First-principles data

formula & symmetry & case & functional & remark & total spin moment m_s of the cell [Bohr magnetons] & largest on-site spin moment [Bohr magnetons] \\
\hline
trigonal Ga5Al3N8 & #156 & Hg-on-Ga substitution (Hg_Ga) (site 2 of 5), 1 of 15 replaced & PBE & doubtful: the moment doesn't fit the electron count, so bands are partly filled on this k-mesh & 0.750 & 0.161 \\
trigonal MgZnO2 & #156 & Ni-on-Zn substitution (Ni_Zn), 1 of 9 replaced & PBE & - & 2 & 1.539 \\
trigonal InGa3Se3S & #156 & Cd-on-In substitution (Cd_In), (0001) biaxial strain ε_∥ = +2% (ordered-cell indexing), 1 of 4 sublattice sites & B3LYP & doubtful & 0.500 & 0.043 \\
rhombohedral BiFeO3 & R3c & neutral O vacancy, 30-atom cell & WC & - & 0.008 & 3.709 \\
monoclinic Ag2CeYSe4 & #12 & neutral vacancy on the Ag sublattice (V_Ag), 32-atom supercell & PBEsol & - & 3 & 0.782 \\
trigonal SnSi4C5 & #156 & B-on-C substitution (B_C) (site 1 of 5), 20% B substitution & HSE06 & doubtful & 0.128 & 0.053 \\
tetragonal rhenium nitride tetrachloride & #79 & S-on-N substitution (S_N), 1 of 4 replaced & r2SCAN & - & 1 & 0.525 \\
monoclinic Te2GeO6 & #14 & F-on-O substitution (F_O) (site 1 of 3), 4.17% F substitution & PBE+D3 & - & 1 & 0.830 \\
spinel cadmium chromium selenide & - & neutral vacancy on the Cr sublattice (V_Cr), 28-atom supercell & revTPSS & - & 18 & 3.038 \\
montroydite (mercury(II) oxide) & #62 & P-on-O substitution (P_O), 1 of 16 replaced & rVV10 & - & 1 & 0.271 \\
CsAuO & I4/mmm & F substituting for O, 25% F & PBE & - & 1 & 0.149 \\
tungsten disulfide & - & As-on-S substitution (As_S) in a sheet, 12.5% As substitution & r2SCAN & doubtful & 0.438 & 0.085 \\